tetragonal CoFe₅Rh₂ in P4₂/mmc, No. 131 was studied in r2SCAN, where its net magnetic moment μ equals 2.33 μ_B/atom.